DFT results

Formula, System, Theory, Remark, "Segregation energy at the most stable site, relative to a substitutional site in bulk Ag (negative = favorable segregation) [eV]"
Te at the Σ5 (310)[001] symmetric tilt grain boundary in fcc Ag, one solute atom per 1.07 nm², PBEsol, the same calculation in r2SCAN missed its lab check, -0.69